Q: What does rev-vdW-DF2//PBE0-D3(BJ) give for the gas-phase reaction SiI3OCH(CH2N(CH3)2)(CH3) → CH3N(CH3)CH2CHCH2 + SiI3OH (remark: not checked against measurements)?
A: The molar enthalpy of reaction at 298 K is 74.1 kJ/mol.